{"formula": "clean Pd(110) surface after uptake of 14.0 Cl atoms/nm²", "case": "reaction 1/2 Cl2(g) → Cl(surface), 0.86 nm² cell", "xc": "rev-vdW-DF2//r²SCAN+rVV10", "remark": "r2SCAN+rVV10 missed its lab check; a rebuilt layer, which a real surface needn't reach; its electronic state is in doubt; r2SCAN+rVV10's magnetism here may be an artefact", "mean reaction energy (from zero up to this coverage) [eV]": -1.30, "mean reaction energy (from 9.3 per nm² up to this coverage) [eV]": -0.83}
{"formula": "Si", "sg": "Fd-3m", "case": "ordered alloy with B on 1 of 8 Si sites, neutral Si7B cell of symmetry P-43m, in shear on (111) along [11-2], other stresses relaxed", "xc": "RPBE", "remark": "not checked against measurements; earlier instabilities weren't tested", "ideal shear strength (first peak of the true stress) [GPa]": 8.26, "engineering shear strain at the peak stress [%]": 31.5, "change in the ideal shear strength from the pure host's [%]": 5.8}
{"formula": "vacuum-separated HfO2 (010) slab containing 6 cation layers and constructed from the monoclinic structure (space group P21/c)", "case": "at +3% biaxial strain, bare", "xc": "r²SCAN+rVV10", "remark": "not checked against measurements", "mean bond length in cation layer 1 (counted from the surface, mean of both faces) [Å]": 2.105, "mean bond length in cation layer 2 (counted from the surface, mean of both faces) [Å]": 2.151, "mean bond length in cation layer 3 (counted from the surface, mean of both faces) [Å]": 2.138}
{"formula": "underdense amorphous InGaZnO4 of density 4.75 g/cm³", "case": "O atom (bonded to 1 In, 1 Ga and 1 Zn; 2.80 Å from the defect) at an O vacancy holding one H (charge -1; as H on metal; the missing O was bonded to 2 In and 1 Ga; nearest metals Ga at 1.9 Å, In at 2.0 Å, In at 3.1 Å, Zn at 3.1 Å and In at 3.8 Å)", "xc": "LAK on r²SCAN geometries", "remark": "such values missed their lab check; a learned potential made the glass; it may ionize in a larger cell; metals trap two of the electrons, and in HSE06 such forms are almost never as stable as charge +1", "quadrupole coupling C_Q of ¹⁷O [MHz]": 4.27}
{"formula": "adsorbate-free Ru(0001)", "case": "surface Ru atom (bonded to 9 Ru, and to N of the adsorbate; 0.1 Å above the adsorbate-free surface's top heavy atom) beside intact adsorbed NF3, coverage 0.99 per nm²", "xc": "r²SCAN on r²SCAN+rVV10 geometries", "remark": "at best metastable, as a reacted form is lower", "Bader charge of Ru (ground state) [e]": 0.07, "Bader charge of Ru (with the core hole, counting its charge) [e]": -0.21}
{"formula": "NiSi(111) slab with one S atom substituted at the Ni site 0.5 Å below its Ni/Si-terminated surface", "case": "axes b < a < c, S relaxes off the site", "xc": "r²SCAN+rVV10 on rescaled rev-vdW-DF2 geometries", "remark": "the same calculation in rev-vdW-DF2 missed its lab check on pure metals; metastable, as the impurity lies lower away from the site", "substitution energy (S taken from gaseous H2S minus H2, Ni returned to ferromagnetic solid Ni) [eV]": 0.09, "segregation energy (from the like site 4.0 Å deep, negative if this site is favored) [eV]": -3.13}
{"formula": "the gas-phase dissociation MoO2(acac)2 → MoO2(acac) + acac", "case": "acac: acetylacetonato", "xc": "ωB97M-V//ωB97X-D3(BJ)", "remark": "not checked against measurements", "bond dissociation energy at 0 K [eV]": 3.06}
{"formula": "aqueous conversion of [Ni(C6H4O2)(OH)(H2O)3]⁻ (octahedral, triplet, ligand bound by 2 phenolic O) to [Ni(C6H4O2)(OH)(H2O)]⁻ (tetrahedral, triplet, ligand bound by 2 phenolic O)", "case": "balanced by liquid water; ligand, in any protonation state: catecholate", "xc": "ωB97M-V/SMD//B3LYP-D4 with no outer waters", "remark": "not checked against measurements", "standard Gibbs energy change at 25 °C [kJ/mol]": 8.5}
{"formula": "α-cristobalite SiO2(101) with 4.9 single silanols per nm²", "case": "reaction O-Zr(NMe2)3* + H2O → O-Zr(NMe2)2(OH)* + HNMe2 (co-reactant's ligand exchange; following O-H* + Zr(NMe2)4 → O-Zr(NMe2)3* + HNMe2; the grafted Zr is bonded to one O and one OH of the surface), 1.63 nm² cell", "xc": "r²SCAN+rVV10", "remark": "this method missed its lab check on barriers; a barrierless path may exist; a lower path may exist; other bonds change too; the starting surface has a lower form", "activation barrier (from the start of the path) [eV]": 0.09, "transition-state energy (relative to the separated reactants) [eV]": -0.95, "reverse barrier (from the adsorbed products) [eV]": 0.48}
{"formula": "amorphous InGaZnO_x (In/Ga/Zn molar ratio 2/1/2)", "case": "O atom (bonded to 1 In, 1 Ga and 1 Zn; 2.77 Å from the defect) at interstitial H (charge -1; as a hydroxyl; nearest metals Zn at 2.3 Å, In at 2.5 Å, Zn at 2.5 Å, In at 2.6 Å and Ga at 2.7 Å)", "xc": "LAK on r²SCAN geometries", "remark": "such values missed their lab check; a learned potential made the glass; it may ionize in a larger cell; metals trap two of the electrons, and in HSE06 such forms are almost never as stable as charge +1; includes a lasting rearrangement of the glass", "quadrupole coupling C_Q of ¹⁷O [MHz]": 5.04}
{"formula": "AbC/AcB structure of antiparallel (AP) bilayer SnS2", "case": "at -2% biaxial strain, sites lettered from the bottom, anions in capitals", "xc": "r²SCAN+rVV10", "remark": "not checked against measurements", "valence band maximum relative to the vacuum above (at 0.27 of the way from Γ to M) [eV]": -6.913, "share of the valence band maximum on layer 1 from the bottom [%]": 53, "share of the valence band maximum on layer 2 from the bottom [%]": 47, "conduction band minimum relative to the vacuum above (at M) [eV]": -5.142, "share of the conduction band minimum on layer 1 from the bottom [%]": 41, "share of the conduction band minimum on layer 2 from the bottom [%]": 59}
{"formula": "monoclinic HfZrO4", "sg": "P2_1", "case": "substitutional As impurity at the Hf site (As(Hf)), an ordered alloy, in the growth that favours it most, with chemical potentials relative to the elements of -0.76 eV for As and -8.21 eV for Hf", "xc": "r²SCAN with HSE06 band edges", "remark": "not checked against measurements", "formation energy with Fermi level at valence band top (charge +1) [eV]": -1.08, "formation energy with Fermi level at valence band top (charge 0) [eV]": 1.71, "formation energy with Fermi level at valence band top (charge -1) [eV]": 3.83, "formation energy with Fermi level in mid gap [eV]": 0.98}
{"formula": "hydrolytic cleavage by H3O⁺(aq) of the Si–O bond in Si(NHSiH3)2(OH)-OSiH3 (a molecular model of SiO_xN_y)", "case": "3 further explicit waters, etchant at 1 mol/L, associative path", "xc": "ωB97M-V/C-PCM//B3LYP-D4", "remark": "this method missed its lab check", "Gibbs energy of the third intermediate relative to the separated reactants (adduct, 25 °C) [kJ/mol]": 30.2, "Gibbs energy of the fourth transition state relative to the separated reactants (2 H transfers, 25 °C) [kJ/mol]": 49.1, "Gibbs energy of the fourth intermediate relative to the separated reactants (adduct, 25 °C) [kJ/mol]": 41.7, "Gibbs energy of the fifth transition state relative to the separated reactants (Si-O breaks, 25 °C) [kJ/mol]": 49.2, "Gibbs energy of the product complex relative to the separated reactants (25 °C) [kJ/mol]": 10.4}
{"formula": "CHCHCO* + O* -> CCHCO* + OH* on Rh (111)", "xc": "harmonic transition-state theory on RPBE//rev-vdW-DF2", "log10 of the forward rate constant in s⁻¹ (200 °C, per site at unit coverages)": -0.3, "log10 of the forward rate constant in s⁻¹ (300 °C, per site at unit coverages)": 2.1, "log10 of the forward rate constant in s⁻¹ (400 °C, per site at unit coverages)": 3.7, "log10 of the backward rate constant in s⁻¹ (300 °C, per site at unit coverages)": 4.4}
{"formula": "bare W(110)", "case": "tricarbonyl(trimethylenemethane)ruthenium adsorbed on a full inhibitor layer of acetic acid (bound by AcOH → C2H3O2* + ½ H2; 7.4 per nm²), 1.48 nm² cell", "xc": "optB88-vdW//r²SCAN+rVV10", "remark": "not checked against measurements", "molecular adsorption energy (negative if bound) [eV]": -0.48}
{"formula": "diffusion of the Si self-interstitial along the metastable form of the coincidence interface of Si-terminated NiSi2(111) with N-terminated TiN(111)", "case": "matched at 7:12 surface cells, rotated by 10.9°, TiN strained by -2.8% and -2.8%", "xc": "r2SCAN", "remark": "this method missed its lab check; an idealized interface; a path might leave an antisite behind; the clean interface may be only metastable", "migration barrier (along [-101]) [eV]": 1.41, "migration barrier (along [1-21]) [eV]": 1.41}